{"formula": "As2Se3", "sg": "No. 12", "case": "Ir_As, Wyckoff 4i, first shell of 6 Se, mean neighbour distance 2.68 Å, at the chemical-potential limit most favourable to the defect (Ir: -1.58 eV, As: -0.31 eV, zero = pure element)", "xc": "r²SCAN+rVV10 with HSE06 band edges", "remark": "the defect may not keep this charge in a larger cell; not checked against measurements", "formation energy (charge +2, Fermi level at VBM) [eV]": 0.66}
{"formula": "gaseous Pt(CO)3(NMe3)", "case": "name: tricarbonyl(trimethylamine)platinum", "xc": "binary-encounter-Bethe (BEB) theory on G0W0 levels//ωB97X-D3(BJ)", "remark": "not checked against measurements", "peak electron-impact total ionization cross section (TICS) [Å²]": 27.8, "electron energy at the ionization cross section maximum [eV]": 80}